Computed values

crystal, case, theory, remark, "apparent activation barrier, referenced to the gas-phase reactant [eV]"
reaction Rh(CH2CHCHCH2)(Cp)* → Rh(Cp)* + CH2CHCHCH2* on Rh(111) precovered with 7.6 CO per nm², periodic surface cell of 1.57 square nanometres, r2SCAN+rVV10//rev-vdW-DF2, the same calculation in rev-vdW-DF2 missed its lab check on clean surfaces' barriers; a lower path may have been missed; DFT didn't follow the whole path; the slab's lower magnetic state isn't used, -2.03